## La4PS3 (No. 139)
r²SCAN+D3(BJ)-ATM results
volume: 26 Å³/atom

## Cu2HfSe2S (No. 11)
PET-MAD-S 1.6 (machine-learned potential) results
volume: 20 Å³/atom

## Co2Ni2GeSi3 (Fmm2)
PBEsol results
volume: 11 Å³/atom

## BaTiV2O8 (P-3m1)
r²SCAN+D3(BJ) results
volume: 15 Å³/atom

## LaInOSe2 (No. 129)
r2SCAN results
volume: 23 Å³/atom

## V-W-Al compound VWAl (No. 156)
r2SCAN results
volume: 15 Å³/atom

## KAu2AsO4 (No. 121)
SevenNet-0 (machine-learned potential) results
volume: 16 Å³/atom

## SrCuAs (P-6m2)
PBEsol results
volume: 22 Å³/atom

## Y3Cu2Pd2Ga4 (Cm)
r2SCAN results
volume: 18 Å³/atom

## Ga2Al3As4Sb (Imm2)
PBEsol results
volume: 24 Å³/atom

## Sc-Sn compound Sc2Sn (No. 129)
MACE-MPA-0 (machine-learned potential) results
volume: 24 Å³/atom

## Mg2HgZn2Te5 (magnesium mercury zinc telluride) (No. 44)
PBEsol results
volume: 31 Å³/atom

## BeZn3TeS3 (No. 160)
r2SCAN results
volume: 20 Å³/atom

## CsCuF3 (cesium copper fluoride) (No. 140)
PET-MAD-S 1.6 (machine-learned potential) results
volume: 16 Å³/atom

## Co-Pt-Ni compound CoPt4Ni (No. 123)
r2SCAN results
volume: 14 Å³/atom

## BaSr2RuO5 (barium strontium ruthenium oxide) (No. 44)
SevenNet-0 (machine-learned potential) results
volume: 16 Å³/atom